Computed values

Mg₂Zn₃Se₂Te₃ in Cm, no. 8, Cu_{Zn} (site 1 of 3), 1 in 9
functional: r2SCAN+D3(BJ)-ATM
substitutional energy: 1.30 eV

CoSn2, (100) film, about 13 Å thick, with Zr for the outermost Sn
functional: r2SCAN
DOS near E_F (about ±0.2 eV): 0.668 states/eV per atom